gas-phase reaction BiMe2I → BiMe2 + I by PBE0-D3(BJ) -> R(Bi-I_LG) in the reactant, LG = leaving group 2.818 Å, Σ(Wiberg-Mayer bond orders) to the leaving ligand 0.90, relaxed force constant of the cleaved bond, before cleavage 131 N/m, net Bader charge on the leaving group in the reactant -0.43 e, vertical electronic dissociation energy (unrelaxed fragments) 265 kJ/mol